{"formula": "non-crystalline Ga-Zn oxide of metal composition Ga:Zn = 2:1", "case": "Ga atom (with a share of the trapped electrons; neighbours O at 1.89, 1.89 and 1.92 Å; nearest metal Ga at 2.51 Å; 1.46 Å from the defect) at an O vacancy (charge 0; the missing O was bonded to 2 Ga and 1 Zn; nearest metals Ga at 1.5 Å, Ga at 1.6 Å, Zn at 3.3 Å, Ga at 3.3 Å and Ga at 3.5 Å)", "xc": "r²SCAN", "remark": "such values missed their lab check; a learned potential made the glass", "quadrupole coupling C_Q of ⁷¹Ga [MHz]": -19.3, "field-gradient asymmetry η": 0.74}
{"formula": "amorphous Ga-Zn oxide (Ga:Zn = 5:1)", "case": "Ga atom (bonded to 4 O; 3.86 Å from the defect) at interstitial H (charge -1; as H on metal; nearest metals Ga at 1.6 Å, Ga at 2.3 Å, Ga at 2.6 Å, Ga at 3.0 Å and Ga at 3.2 Å)", "xc": "r²SCAN", "remark": "such values missed their lab check; a learned potential made the glass; usually not the lowest form at this charge", "quadrupole coupling C_Q of ⁷¹Ga [MHz]": 15.2, "field-gradient asymmetry η": 0.53}
{"formula": "non-crystalline In-Ga oxide of metal composition In:Ga = 1:5", "case": "Ga atom (neighbours O at 1.81, 1.83, 1.84 and 1.86 Å; nearest metal Ga at 3.01 Å; 2.16 Å from the defect) at interstitial H (charge +1; as a hydroxyl; nearest metals Ga at 2.2 Å, Ga at 2.5 Å, In at 2.6 Å, Ga at 2.8 Å and Ga at 3.0 Å)", "xc": "HSE06 on r²SCAN geometries", "remark": "such values missed their lab check; a learned potential made the glass", "quadrupole coupling C_Q of ⁷¹Ga [MHz]": -13.6, "field-gradient asymmetry η": 0.75}
{"formula": "amorphous InGaZnO_x (In/Ga/Zn molar ratio 1/4/1)", "case": "Ga atom (bonded to 4 O; to 5 O without the defect; 3.47 Å from the defect) at interstitial H (charge -1; as a hydroxyl; nearest metals Ga at 2.4 Å, Ga at 2.6 Å, Zn at 2.7 Å, Ga at 2.8 Å and In at 3.0 Å)", "xc": "r²SCAN", "remark": "such values missed their lab check; a learned potential made the glass; it may ionize in a larger cell; metals trap two of the electrons, and in HSE06 such forms are almost never as stable as charge +1", "quadrupole coupling C_Q of ⁷¹Ga [MHz]": 22.2, "field-gradient asymmetry η": 0.82}